First-principles data

Within SevenNet-0 (machine-learned potential), La2IrCuC (P4/mmm) is found to have a bulk elastic modulus of 87 GPa.
Within PET-MAD-S 1.6+D3(BJ) (machine-learned potential), Cu2Se2SiTe2Zn (Fmm2, no. 42) is found to have a bulk elastic modulus of 63 GPa.
Al2Ge4O11 (P-1, no. 2) was studied in SevenNet-l3i5+D3(BJ) (machine-learned potential), where its bulk elastic modulus equals 45 GPa.
AuGa7 (Fm-3m, no. 225) was studied in HSE06, where its bulk elastic modulus equals 61 GPa.
CuInNi2 (I-4m2, no. 119) was studied in PET-OMat-S (machine-learned potential), where its bulk elastic modulus equals 140 GPa.
Within PBEsol, BiLi3SSe3 (Cm, no. 8) is found to have a bulk elastic modulus of 25 GPa.
Within r²SCAN, Mg3ScY2 (P4/mmm, no. 123) is found to have a bulk elastic modulus of 46 GPa.
Within PBEsol, ordered WSi0.25Ge1.75 (Imm2, no. 44) is found to have a bulk elastic modulus of 196 GPa.
Cd2Hg4S3Se3 (P1, no. 1) was studied in PBEsol, where its bulk elastic modulus equals 55 GPa.
Within HSE06, Rb3AuI2 (I4/mmm) is found to have a bulk elastic modulus of 10 GPa.
Within HSE06, CoIrNb (P63/mmc, no. 194) is found to have a bulk elastic modulus of 300 GPa.
HfTaW4 (Cmmm) was studied in PBEsol, where its bulk elastic modulus equals 250 GPa.